Na5P3O10·6H2O (P-1): theory against experiment

Formation energy. Measurements give -6194.8 kJ/mol for Na5P3O10(H2O)6, or -1.7835 eV/atom (formation enthalpy, 298.15 K). Calculations give -1.734 eV/atom with r²SCAN and -1.762 eV/atom with r²SCAN+rVV10.

Density. Experiment gives 2.1 g/cm³ (triclinic, single crystal) and 2.12 g/cm³. Calculations give 2.16 g/cm³ with r²SCAN+rVV10 and 2.12 g/cm³ with r²SCAN.